AlEt3 adsorbed on TiN(111), with a full layer of NH in the places of the next N, coverage 1.08 per nm², intact by r2SCAN+rVV10 (remark: an idealized termination) → deformation energy of the surface 0.82 eV, deformation energy of the adsorbate 0.84 eV, interaction energy of the deformed adsorbate and surface -2.81 eV, nonlocal dispersion term of the adsorption energy -0.66 eV
gas-phase N atom loss from GeN⁺ to form Ge⁺, parent molecule: germanium mononitride by ωB97M-V//ωB97X-D3(BJ) (remark: not checked against measurements) → dissociation energy at 0 K 1.93 eV
ferroelectric LiTaO3 (space group R3c), Ru on Li's site by HSE06 (remark: less sure for a partly filled d or f shell; the host's gap is unsure) → transition level above valence band (+4/+3) 1.80 eV, transition level below conduction band (+4/+3) 3.69 eV, transition level above valence band (+3/+2) 2.48 eV, transition level below conduction band (+3/+2) 3.01 eV, transition level above valence band (+2/+1) 3.05 eV, transition level below conduction band (+2/+1) 2.44 eV
amorphous InGaZnO4 of low density (5.24 g/cm³), metal atom (of those within 4 Å) whose 1s level changes most at interstitial H (charge +1) by r2SCAN (remark: such values missed their lab check; a learned potential made the glass; some sites include a lasting rearrangement of the glass) → size of the quadrupole coupling C_Q of ⁶⁷Zn (mean over 14 sites where that is Zn) 32.5 MHz, size of the quadrupole coupling C_Q of ⁶⁷Zn (lowest of 14 sites where that is Zn) 13.0 MHz, size of the quadrupole coupling C_Q of ⁶⁷Zn (highest of 14 sites where that is Zn) 50.8 MHz, scatter (1σ) of the size of the quadrupole coupling C_Q of ⁶⁷Zn (over 14 sites where that is Zn) 11.7 MHz, size of the quadrupole coupling C_Q of ⁶⁷Zn (mean over the 4 sites where it's bonded to 3 O) 48.4 MHz, size of the quadrupole coupling C_Q of ⁶⁷Zn (mean over the 10 sites where it's bonded to 4 O) 26.1 MHz
thermal ALD of IrSi on Si-terminated IrSi(011) (axes b < a < c) from Ir(C2H4)2Cp, then Si2Cl6, then H2, doses: 10 Pa for 2 s then 100 Pa for 10 s then 100 Pa for 10 s, with 5 s purges by a mean-field microkinetic model on rev-vdW-DF2 (worse than guessing on published processes) (remark: this model missed its lab check; growth from the precursor alone may be false; the model has no sink for the precursor's carbon, so any that stays limits growth; self-limited growth, off the film's composition) → net Ir growth per cycle (400 °C) 4.8 atoms/nm², net Si growth per cycle (400 °C) 1.1 atoms/nm²
EtCp adsorbed on Co(0001) by RPBE//rev-vdW-DF2 (remark: the same calculation in rev-vdW-DF2 missed its lab check) → formation energy (against CH4(g) and H2(g)) 7.89 eV
Si, pair made of an oxygen interstitial and a vacancy (O(i)–V(Si)), in its lowest form at each charge by DD-r2SCAN → lowest principal value of the elastic dipole (positive if it expands the crystal) (charge +1, Fermi level at the valence band top) -11.5 eV, middle principal value of the elastic dipole (positive if it expands the crystal) (charge +1, Fermi level at the valence band top) -0.7 eV, highest principal value of the elastic dipole (positive if it expands the crystal) (charge +1, Fermi level at the valence band top) 3.3 eV
otherwise hydrogen-terminated 4H-SiC(0001) surface with steps one bilayer high, reaction F* + H* → HF(g) (recombinative desorption) at two neighbouring atoms of a step's edge (C-F and C-H), 2.62 nm² cell by HSE06-D3(BJ)//r2SCAN+rVV10 (remark: not checked against measurements; other bonds change too; the surface rearranged as it relaxed) → reaction energy (to the separated products) 2.66 eV
ordered In0.75Al0.25As (space group P-43m, cubic), hafnium-on-indium substitution (HfIn), an ordered alloy by r2SCAN+rVV10 → Bader charge of the Hf atom (defect charge +1) 1.86 e
H solute at the fcc Ir Σ5 (001) twist grain boundary, most stable interstitial site, one solute atom per 0.74 nm² by r2SCAN (remark: this method missed its lab check) → segregation energy from an interstitial site in bulk Ir (negative if bound) -0.73 eV
surface reaction C2H2(a) → CHC(a) + H(a) on the Si termination of hexagonal MoSi2(10-11) by r2SCAN+rVV10//rev-vdW-DF2 (remark: not checked against measurements) → reaction energy (each species adsorbed separately) 0.05 eV
bare NiAl(110), surface Ni atom (bonded to H, 6 Al and 4 Ni; 0.1 Å below the adsorbate-free surface's top heavy atom) beside reacted GeH4 (split into GeH3 (on Ni) and H (on Ni)), coverage 1.08 per nm² by r2SCAN+rVV10 (remark: other products may be lower) → bond length Ni-H 1.67 Å, shortest bond length Ni-Al 2.40 Å, longest bond length Ni-Al 2.51 Å, shortest bond length Ni-Ni 2.79 Å, longest bond length Ni-Ni 2.85 Å
Ti2N (space group P42/mnm, tetragonal), carbon diffusing interstitially, at rest C takes a site of N and pushes that atom out, in the fastest direction, along [001], under 1 bar each of CH4 and H2, as if the solution stayed dilute and no compound formed by r2SCAN+rVV10 + harmonic transition-state theory on rescaled r2SCAN geometries and vibrations (remark: not checked against measurements; the lowest interstitial has a host atom off its site, which may take a high barrier to reach; in the undisturbed crystal it would dissolve less, bind to vacancies much more strongly and perhaps move faster; reaching this path from the most stable site may cost more; beyond the dilute limit, so only a formal value) → log10 of the permeability in atoms/(m s) (100 °C) 13.0, log10 of the permeability in atoms/(m s) (400 °C) 19.4, log10 of the permeability in atoms/(m s) (800 °C) 22.6
polar o-phase of Hf0.5Zr0.5O2 (space group Pca2_1) doped with Mo at 12.5% of cation sites and charge-balanced by vacancies on 6.25% of cation sites, stress-free, one quasi-random Zr14Hf12Mo4O64 cell, single domain, axis 1 the long one and 3 along the polarization as counted from fluorite by r2SCAN+rVV10 (remark: not checked against measurements; functionals disagree widely) → piezoelectric constant d33,f of a clamped film (along c) -3.94 pm/V
Ge–Ge bond oxidation by H2O2 in water (Ge(GeH3)(SiH3)(OH)-GeH3 cluster model of SiGe), 3 further explicit waters, etchant at 1 mol/L, multistep oxidation by LC-ωPBE-D3(BJ)/SMD//B3LYP-D4 (remark: this method missed its lab check; the change with temperature is unreliable; ωB97M-V's barriers for Ge and SiGe are far above those from measured etch rates) → log10 of the Eyring rate per bond in s⁻¹ (80 °C, 1 mol/L of etchant) -14.3
gas-phase ion-pair formation e⁻ + 1,3-C4H6 → C2H3⁺ + C2H3⁻ + e⁻, parent molecule: 1,3-butadiene by CCSD(T)//ωB97X-D3(BJ) (remark: not checked against measurements) → thermochemical threshold energy at 0 K 12.86 eV
O vacancy near the interface of the (001) face of monoclinic HfO2 on amorphous SiO2, 2.2 Å into the amorphous SiO2 from interface 1, total charge 0, reaction: Si-Si + H2O → Si-OH + H-Si by r2SCAN+rVV10 + transition-state theory with a kT/h prefactor (remark: one path at one site in one model; a route with other bond changes is lower; an end point may not be fully relaxed; may include a change elsewhere in the stack; not checked against measurements) → log10 of the zero-point-corrected forward rate per second (at 125 °C) -4.5, log10 of the zero-point-corrected forward rate per second (at 400 °C) 2.9, log10 of the zero-point-corrected reverse rate per second (at 125 °C) -18.8, log10 of the zero-point-corrected reverse rate per second (at 400 °C) -5.6
the gas-phase oxidative addition WCp2 + CH4 → WH(CH3)Cp2 by transition-state theory with Eckart tunneling on PBE0-D3(BJ)//ωB97X-D3(BJ) (remark: the same calculation in ωB97M-V missed its lab check on rates; needs a change of spin, so may be far slower; may be far slower at low pressure; a path in another spin may be far faster; strong spin-orbit coupling is left out) → log10 of the rate constant in cm³ molecule⁻¹ s⁻¹ (100 °C, triplet path, high-pressure limit) -35.6, log10 of the rate constant in cm³ molecule⁻¹ s⁻¹ (200 °C, triplet path, high-pressure limit) -30.7, log10 of the rate constant in cm³ molecule⁻¹ s⁻¹ (300 °C, triplet path, high-pressure limit) -27.5, log10 of the rate constant in cm³ molecule⁻¹ s⁻¹ (400 °C, triplet path, high-pressure limit) -25.1
TaC (space group Fm-3m, cubic), neutral carbon-site vacancy (VC), removed C referred to the pure element by r2SCAN (remark: not checked against measurements) → defect formation energy 0.6 eV
Cu(100) with 3.9 Cl per nm² on its terrace, etch step *CuCl + *Cl → CuCl2(g) (the Cu is an adatom, and takes Cl from the terrace), 1.01 nm² cell by transition-state theory on rev-vdW-DF2//r2SCAN+rVV10 (remark: not checked against measurements; a higher saddle may lie on the way; the products lie above the transition state) → log10 of the rate constant of crossing the barrier in s⁻¹ (25 °C) 10.5, log10 of the rate constant of crossing the barrier in s⁻¹ (250 °C) 11.6, log10 of the rate constant of crossing the barrier in s⁻¹ (600 °C) 12.2
wurtzite AlN alloyed with Sc at 33.3% of cation sites, where Sc-containing and Sc-free basal cation planes alternate, stress-free, Al32Sc16N48 cell, single domain by HSE06 → elastic constant C11 313 GPa, elastic constant C12 136 GPa, elastic constant C13 131 GPa, elastic constant C33 237 GPa, elastic constant C44 92 GPa
polar o-ZrO2 co-doped on the cation sublattice with Gd (6.25%) and Ta (6.25%), stress-free, one quasi-random Zr28Gd2Ta2O64 cell, single domain, axis 1 the long one and 3 along the polarization as counted from fluorite by HSE06 (remark: not checked against measurements) → piezoelectric constant e33 -1.49 C/m², piezoelectric constant e31 -2.18 C/m², piezoelectric constant e32 -1.81 C/m², piezoelectric constant e15 -0.33 C/m², piezoelectric constant e24 0.68 C/m²
monoclinic HfO2, pair made of an oxygen-site vacancy and an aluminum-on-hafnium substitution (VO–AlHf), charge +2, spin 1/2, on the O site with 3 Hf at a mean 2.08 Å, about C1 symmetry, nucleus: Hf with 6 O at 2.02 to 2.18 Å, 2.13 Å from the atom with the most spin by r2SCAN on HSE06 geometries → net spin on the atom (in its Voronoi cell) -0.015 electrons
isolated system of one neutral carbon atom and one neutral chlorine atom, lowest electronic state found, classical scattering by the repulsive part of the potential, by centre-of-mass energy by scalar-relativistic LDA (remark: not checked against measurements) → momentum-transfer cross section (at 100 eV) 1.98 Å², momentum-transfer cross section (at 300 eV) 1.05 Å², momentum-transfer cross section (at 1000 eV) 0.420 Å², momentum-transfer cross section (at 3000 eV) 0.160 Å²